Task: estimate the r2SCAN+rVV10 result for HoS(100) with a Ta₂Ni(101) overlayer.
Answer: work of separation (WoS) 2.52 J m-2, shortest interfacial contact distance 2.50 Å and contact potential difference Φ(Ta₂Ni) − Φ(HoS) 2.05 eV

Q: What does r2SCAN+rVV10 give for K₂PtS₂(001) with an Al(111) overlayer?
A: The shortest interfacial contact distance is 3.48 Å and the interface dipole Δ is 1.99 eV.

Q: What does r2SCAN+rVV10 with HSE06 band edges give for the InSe(0001) (P6̄m2)/BeS(111)B heterointerface?
A: The valence band offset Ev(InSe) − Ev(BeS) is 0.128 eV and the conduction band offset Ec(InSe) − Ec(BeS) is -2.85 eV.

Q: What does r2SCAN with HSE06 band edges give for the interface between Mo₃Lu and amorphous ZrO₂ (remark: a learned potential made the glass; doubtful)?
A: The Schottky barrier height for holes is 4.18 eV.

Task: estimate the r2SCAN+rVV10 with HSE06 band edges result for Tm₂O₂S(011̄1) with an Y₂BiO₂(101) overlayer (remark: this method failed a lab check: a barrier's change between two metals on one substrate; 4f levels left out).
Answer: Schottky barrier height for electrons 0.685 eV and Schottky barrier height for holes 3.45 eV

Q: What does r2SCAN+rVV10 with HSE06 band edges give for P2/c ScTaO4(010) on Pna21 MgSiN2(010)?
A: The valence band offset Ev(ScTaO₄) − Ev(MgSiN₂) is -1.05 eV and the conduction band offset Ec(ScTaO₄) − Ec(MgSiN₂) is -0.850 eV.

Q: What does r2SCAN+rVV10 give for SrBiO₃(011) with a cubic HfO₂(111) overlayer, lattice match 2?
A: The work of separation (WoS) is 0.852 J m-2, the shortest interfacial contact distance is 1.93 Å and the interface dipole Δ is 1.15 eV.

Q: What does r2SCAN+rVV10 give for Sr₃V₂O₈(0001) with a NbGe₂(0001) overlayer (remark: this method failed a lab check: work of separation)?
A: The work of separation (WoS) is 0.844 J m-2.

Task: estimate the r2SCAN+rVV10 with HSE06 band edges result for the BaF₂(110) (fluorite type)–Cr(110) interface.
Answer: Schottky barrier height for electrons 3.22 eV

Task: estimate the r2SCAN+rVV10 result for P6/mmm ZrB2(11-20) on Pca21 ZrO2(100).
Answer: shortest interfacial contact distance 1.48 Å and interface dipole Δ -0.483 eV

Task: estimate the r2SCAN+rVV10 with HSE06 band edges result for the rhombohedral Ga₂O₃(011̄2)/ZnPtF₆(011̄2) heterointerface.
Answer: valence band offset Ev(Ga₂O₃) − Ev(ZnPtF₆) -0.282 eV and conduction band offset Ec(Ga₂O₃) − Ec(ZnPtF₆) 0.0852 eV

Q: What does r2SCAN+rVV10 with HSE06 band edges give for the SrZnO₂(001)/InGaO₃(0001) heterointerface?
A: The valence band offset Ev(SrZnO₂) − Ev(InGaO₃) is -0.0884 eV and the conduction band offset Ec(SrZnO₂) − Ec(InGaO₃) is 0.470 eV.

Task: estimate the r2SCAN+rVV10 result for I4/mmm Bi2O2Te(103) on Fd-3m Ge(110), fit 2.
Answer: work of separation (WoS) 1.10 J m-2 and shortest interfacial contact distance 1.87 Å

Q: What does r2SCAN+rVV10 give for rhombohedral LaAlO₃(011̄2) with a GaP(100) overlayer, lattice match 3?
A: The shortest interfacial contact distance is 1.85 Å.

Q: What does r2SCAN+rVV10 give for BiOBr(001) with a MnTe(101̄2) overlayer?
A: The work of separation (WoS) is 0.284 J m-2, the shortest interfacial contact distance is 3.13 Å and the interface dipole Δ is -0.253 eV.

Q: What does r2SCAN+rVV10 with HSE06 band edges give for the Ca₃WO₆(010)/CuInS₂(110) heterointerface?
A: The valence band offset Ev(Ca₃WO₆) − Ev(CuInS₂) is -2.49 eV and the conduction band offset Ec(Ca₃WO₆) − Ec(CuInS₂) is 0.937 eV.

Q: What does r2SCAN+rVV10 give for Pm-3m ScAl3(110) on P63/mmc YCuO2(11-20)?
A: The shortest interfacial contact distance is 1.99 Å and the interface dipole Δ is 1.62 eV.

Task: estimate the r2SCAN+rVV10 result for WC(101̄0) with a NiMnSb(100) overlayer.
Answer: work of separation (WoS) 3.94 J m-2, shortest interfacial contact distance 1.98 Å and contact potential difference Φ(NiMnSb) − Φ(WC) -1.67 eV

Q: What does r2SCAN+rVV10 give for SiGe(110) with an AlAs(110) overlayer?
A: The work of separation (WoS) is 2.37 J m-2, the shortest interfacial contact distance is 2.38 Å and the interface dipole Δ is -0.435 eV.

Q: What does r2SCAN+rVV10 give for CdSnP₂(110) with an InP(110) overlayer?
A: The work of separation (WoS) is 1.64 J m-2, the shortest interfacial contact distance is 2.52 Å and the interface dipole Δ is -0.0417 eV.

Q: What does r²SCAN give for the interface between Cd₃Nb and amorphous SiO₂ (remark: a learned potential made the glass)?
A: The effective work function (EWF) is 3.82 eV, the electrode work function (WF) after interface cleavage is 3.88 eV and the unrelaxed work of separation is 0.205 J m-2.

Task: estimate the r2SCAN+rVV10 with HSE06 band edges result for the ZnO(101̄0) (wurtzite type)–In(101) interface.
Answer: Schottky barrier height for electrons -0.125 eV
When In on ZnO is measured, the Schottky barrier for electrons is 0.3 eV (300 K, n-type).

Task: estimate the HSE06 + SOC result for the ZnCdSe (Zn fraction 0.1875)/Cd₀.₅Mg₀.₅S₀.₅Se₀.₁₈₇₅Te₀.₃₁₂₅ interface, strained to InP (001).
Answer: conduction band offset Ec(Cd₀.₅Mg₀.₅S₀.₅Se₀.₁₈₇₅Te₀.₃₁₂₅) − Ec(Zn₀.₁₈₇₅Cd₀.₈₁₂₅Se) 0.611 eV, valence band offset Ev(Zn₀.₁₈₇₅Cd₀.₈₁₂₅Se) − Ev(Cd₀.₅Mg₀.₅S₀.₅Se₀.₁₈₇₅Te₀.₃₁₂₅) -0.00164 eV, calculated Eg(Zn₀.₁₈₇₅Cd₀.₈₁₂₅Se) 1.46 eV and calculated Eg(Cd₀.₅Mg₀.₅S₀.₅Se₀.₁₈₇₅Te₀.₃₁₂₅) 2.07 eV

Task: estimate the r2SCAN+rVV10 result for Pm-3m LaPd3(110) on Ama2 Sr2GeSe4(010).
Answer: shortest interfacial contact distance 2.38 Å and interface dipole Δ 0.228 eV